First-principles data

[r²SCAN on r²SCAN+rVV10 geometries] glassy Y2O3, one triplet O2 molecule, closest guest–host pair O···O at 2.12 Å, in one cell's bottleneck centred 1.78 Å from the nearest atom of the glass without the guest (remark: not checked against measurements; a learned potential made the glass; bonds of the glass change; the search can miss sites where the gas takes an electron or reacts; for the intact gas, which may also react with the glass; the gas reacts beyond the saddle; the gas is partly an ion, which semilocal DFT favours; some of the gas's spin passes to the glass; a lower path may be missing; counted from a lower form of the glass; the top is approximate, as no saddle converged): diffusion energy barrier ΔE_diff (top of the easiest pathway through the glass, with the lowest-energy site as zero) = 2.83 eV
[PBE0-D3(BJ) on r²SCAN+rVV10 geometries] glassy LaAlO3, one H2 molecule, at one cell's bottleneck, in a ring of 2 Al, 2 La and 4 O atoms, centred 1.13 Å from the nearest atom of the undisturbed glass, closest contact H to O 1.87 Å (remark: not checked against measurements; a learned potential made the glass; bonds of the glass change; for the intact gas, which may also react with the glass; a lower site may be missing): diffusion energy barrier ΔE_diff (top of the easiest pathway through the glass, with the lowest-energy site as zero) = 1.23 eV
[r²SCAN on r²SCAN+rVV10 geometries] borosilicate glass with four B to 15 Si (modelled as Si30B8O72), one CO2 molecule (remark: not checked against measurements; the glass is a bond-switching model; in some cells a lower site may be missing): overall diffusion barrier along the optimal minimum-energy path (MEP) through the glass, referenced to the lowest-energy site (5-cell median) = 1.29 eV
[r²SCAN+rVV10] amorphous TiSi2O6, one Xe atom, at one cell's bottleneck, in a ring of 4 Ti, 4 Si and 8 O atoms, centred 1.49 Å from the nearest atom of the undisturbed glass, closest contact Xe to O 2.76 Å (remark: not checked against measurements; a learned potential made the glass; bonds of the glass change; counted from a lower form of the glass): diffusion energy barrier ΔE_diff (top of the easiest pathway through the glass, with the lowest-energy site as zero) = 2.42 eV